First-principles data

vdW-DF2 predicts that AlEt3 adsorbed on bare W(110) (adsorbed without dissociation, 0.88/nm²) (remark: at best metastable, as a reacted form is lower in r2SCAN+rVV10) has a d_min(Al_ads-W_surf) of 2.79 angstrom.